At the rev-vdW-DF2//r²SCAN+rVV10 level, the reaction Zr(CH3)3* + F* + CH4(g) → Zr(CH3)4* + HF(g) at a top Zr atom (originally bonded to 6 F; already out on the surface, 6.4 Å from its lattice site) on m-ZrO2(-111) fluorinated to 18.0 F per nm² (on a reconstructed surface, cell area 1.33 nm²) (remark: not checked against measurements; the surface has many rebuilt forms, and lower ones may exist; the surface is metastable, as it has a lower form) shows a reaction energy of the ligand's uptake of 3.03 eV. At the RPBE//r²SCAN+rVV10 level, the reaction Zr(CH3COO)3* + F* + CH3COOH(g) → Zr(CH3COO)4* + HF(g) at a top Zr atom (originally bonded to 6 F) on β-ZrF4(100) surface (surface area of 1.54 nm² per cell) (remark: not checked against measurements; a state may be metastable) shows a reaction energy of the ligand's uptake of 1.77 eV. According to ωB97M-V//r²SCAN+rVV10, the reaction Al* + F* + CF3COOH(g) → Al(CF3COO)* + HF(g) at a top Al atom (originally bonded to 3 F and 3 O) on fluorinated α-phase Al2O3(0001) with 10.2 F per square nanometre (on a reconstructed surface, cell area 1.37 nm²) (remark: not checked against measurements; the surface has many rebuilt forms, and lower ones may exist) has a reaction energy of the ligand's uptake of -1.02 eV. According to r²SCAN+rVV10, the reaction Sc* + F* + SiBr4(g) → ScBr* + SiFBr3(g) at a top Sc atom (originally bonded to 6 F) on ScF3(100) at its sixfold site (1.62 nm² cell) (remark: not checked against measurements) has a reaction energy of the ligand's uptake of -0.59 eV. At the r²SCAN+rVV10 level, the reaction Ti* + F* + H2(g) → TiH* + HF(g) at a top Ti atom (originally bonded to 4 O and 2 F) on fluorinated anatase TiO2(101), with 10.3 F per nm² (1.16 nm² cell) (remark: not checked against measurements; a state may be metastable) shows a reaction energy of the ligand's uptake of 1.91 eV. According to rev-vdW-DF2//r²SCAN+rVV10, the reaction Zr* + F* + Htfac(g) → Zr(tfac)* + HF(g) (tfac = trifluoroacetylacetonate) at the added Zr atom (originally bonded to 6 F) on (100) surface of β-ZrF4 with one ZrF4 unit added (surface area of 1.54 nm² per cell) (remark: not checked against measurements) has a reaction energy of the ligand's uptake of -0.54 eV. At the RPBE//r²SCAN+rVV10 level, the reaction Mn* + Cl* + iPrOH(g) → Mn(OiPr)* + HCl(g) at a top Mn atom (originally bonded to 5 Cl) on MnCl2(10-14) (surface area of 1.58 nm² per cell) (remark: not checked against measurements) shows a reaction energy of the ligand's uptake of 1.16 eV. At the r²SCAN+rVV10 level, the reaction Ga(SCH3)* + F* + CH3SH(g) → Ga(SCH3)2* + HF(g) at a top Ga atom (originally bonded to 5 F) on GaF3(01-12), fivefold site (surface area of 2.01 nm² per cell) (remark: not checked against measurements; a state may be metastable) shows a reaction energy of the ligand's uptake of -0.05 eV. According to HSE06-D3(BJ)//r²SCAN+rVV10, the reaction La* + Cl* + CH3SH(g) → La(SCH3)* + HCl(g) at a top La atom (originally bonded to 8 Cl) on LaCl3(10-10) (surface area of 1.96 nm² per cell) (remark: not checked against measurements) has a reaction energy of the ligand's uptake of 0.28 eV.